| crystal | symmetry | functional | calculated smallest direct gap [eV] |
|---|---|---|---|
| RbScTe<sub>2</sub> | P6<sub>3</sub>/mmc, no. 194 | DD-PBE0 | 2.281 |
| NaRb<sub>4</sub>NBr<sub>2</sub> | R-3m, no. 166 | TASK | 0.645 |